MACE-MPA-0 (machine-learned potential) run on AgGaO2 [P3m1] finished: elastic tensor component C11 = 82.64 GPa, elastic tensor component C12 = 97.97 GPa, elastic tensor component C13 = 71.59 GPa, elastic tensor component C33 = 203.5 GPa, elastic tensor component C44 = 6.25 GPa
PET-OMat-S (machine-learned potential) run on tetragonal Mo₂Ga₅ [P4/mbm, #127] finished: elastic tensor component C11 = -13.06 GPa, elastic tensor component C12 = 287.6 GPa, elastic tensor component C13 = 75.71 GPa, elastic tensor component C33 = 244.9 GPa, elastic tensor component C44 = 44.84 GPa
PET-MAD-S 1.6 (machine-learned potential) run on rhombohedral V₃BiSb [R3̄m, #166] finished: elastic tensor component C11 = 193.4 GPa, elastic tensor component C12 = 103.6 GPa, elastic tensor component C13 = 54.90 GPa, elastic tensor component C33 = 176.5 GPa, elastic tensor component C44 = 13.26 GPa, max. Γ phonon freq. (computed cell) = 267.3 cm⁻¹
SevenNet-l3i5 (machine-learned potential) run on rhombohedral PbSnSTe [R3m, #160] finished: elastic tensor component C11 = 48.83 GPa, elastic tensor component C12 = 40.65 GPa, elastic tensor component C13 = 29.77 GPa, elastic tensor component C33 = 53.88 GPa, elastic tensor component C44 = -2.07 GPa
PET-MAD-S 1.6 (machine-learned potential) run on Sr2LaIn [Fm-3m] finished: elastic tensor component C11 = 5.90 GPa, elastic tensor component C12 = 20.11 GPa, elastic tensor component C44 = 12.49 GPa, max. Γ phonon freq. (computed cell) = 108.8 cm⁻¹
EAM (force field) run on cubic nickel (Ni) [Im3̄m, #229] finished: elastic tensor component C11 = 101.9 GPa, elastic tensor component C12 = 165.0 GPa, elastic tensor component C44 = 135.6 GPa
PBE+D3(BJ) run on rhombohedral SbVC₂ [R3m, #160] (remark: doubtful: the cell is unstable against strain in DFT) finished: elastic tensor component C11 = 224.4 GPa, elastic tensor component C12 = 93.41 GPa, elastic tensor component C13 = 9.66 GPa, elastic tensor component C33 = 46.83 GPa, elastic tensor component C44 = -16.31 GPa
MACE-MPA-0 (machine-learned potential) run on CaInAlO4 [R3m] (remark: doubtful: the cell is unstable against strain in DFT) finished: elastic tensor component C11 = 179.8 GPa, elastic tensor component C12 = 101.9 GPa, elastic tensor component C13 = 100.9 GPa, elastic tensor component C33 = 244.6 GPa, elastic tensor component C44 = -5.83 GPa